[DFT-r2SCAN] hexagonal BaAl5 in P6/mmm, #191: transport spin polarization (negative if minority spins dominate) = 0.00 %, minimum plasma frequency over all directions = 5.23 eV, largest plasma energy ħω_p along any direction = 6.77 eV, resistivity–mean free path product = 13.1 10⁻¹⁶ Ω m², best-axis ρλ product = 10.6 10⁻¹⁶ Ω m², ρ_0λ along the worst transport axis = 14.9 10⁻¹⁶ Ω m²
[DFT-r2SCAN] tetragonal KMgBi in P4/nmm, #129: net magnetic moment μ = 0.00 μ_B/atom
[r2SCAN+rVV10] monoclinic Ca4RhSn in C2/c, #15: theoretical density = 3.59 g/cc, energy relative to competing phases = 41 meV per atom, cohesive energy E_c = 3.53 eV per atom, N(E_F) = 0.56 per eV per atom
[r2SCAN+rVV10] tetragonal Zn5SeS4 in I-4m2, #119: atomic volume = 20.0 Å^3/atom
[r2SCAN, against HSE06's band edges] marcasite FeTe2 in Pnnm, #58, Ni atom occupying a Fe lattice site (Ni_Fe): donor CTL below the CB minimum = 0.75 eV, deepest defect level measured from the nearest band edge = 0.34 eV, defect-related photoluminescence (PL) peak energy = 0.71 eV, classical capture barrier height in the configuration coordinate diagram = 2.59 eV
[r2SCAN0] Ba23Sr8CdO32 in P4/mmm: atomic volume = 19.8 Å^3/atom
[DFT-r2SCAN] Ca2GaSbO6 in R-3, (01-15) surface (remark: may be polar): surface energy γ = 1.37 J m-2
[r2SCANh] triclinic La17YBi6O36 in P1, #1: ΔH_f = -3.06 eV per atom
[r2SCAN+rVV10] cubic V6AuSi in Pm-3, #200: theoretical density = 8.19 g/cc, energy relative to competing phases = 29 meV per atom, cohesive energy E_c = 5.07 eV per atom, N(E_F) = 0.85 per eV per atom
[DFT-HSE06] monoclinic Bi4Ge5IrO18 in Pm, #6: computed smallest direct band-gap energy E_g,dir = 2.43 eV
[DFT-HSE06] Rb2Bi4Se7 in P21/m: computed smallest direct band-gap energy E_g,dir = 1.19 eV, computed E_g (with SOC) = 0.61 eV
[DFT-HSE06] orthorhombic InAl2N3 in Cmc21, #36: atomic volume = 11.8 Å^3/atom
[the study of doping limits (r2SCAN+rVV10, against HSE06's band edges)] tetragonal CuCd2GaSe4 in I-42m, #121: CBM energy minus n-type Fermi-level pinning energy = 0.15 eV, p-type pinning energy relative to the VBM = 0.42 eV
[DFT-r2SCAN] tetragonal Hf5Si4 in P41212, #92: mean energy for a set of vacant lattice sites = 2.32 eV
[r2SCAN+U] triclinic Mg7FeVMo15O56 in P1, #1, face: (0 1 0): OH adsorption free energy = 2.47 eV
[r2SCAN+rVV10] tetragonal SrAg6Si2 in P4/mmm, #123: theoretical density = 7.82 g/cc, energy relative to competing phases = 28 meV per atom, cohesive energy E_c = 3.55 eV per atom, N(E_F) = 0.27 per eV per atom
[DFT-HSE06] 10H-ZnS: computed smallest direct band-gap energy E_g,dir = 3.39 eV [measured: ZnS (zinc blende, F-43m): band gap 3.68 eV (direct, bulk)]
[DFT-r2SCAN] cubic Ti6PdGaN2 in Fm-3m, #225, (110) facet: surface energy γ = 2.28 J m-2
[DFT-r2SCAN] orthorhombic YMg10Ag2 in Fmmm, #69, (011) facet: surface energy γ = 0.86 J m-2
[DFT-HSE06] Ag16ScIn7B8S32 in I-4: net magnetic moment μ = 0.00 μ_B/atom
[DFT-r2SCAN] tetragonal Ca2MnPd7P3 in I-4m2, #119, (101) facet: surface energy γ = 1.30 J m-2
[r2SCAN+U] ilmenite-type NiMnO3 in R-3, #148: K_0 = 206 GPa
[DFT-r2SCAN] La4Ga2O9 cuspidine: K_0 = 116 GPa
[DFT-r2SCAN] Ni2V4O9 in Cc: K_0 = 219 GPa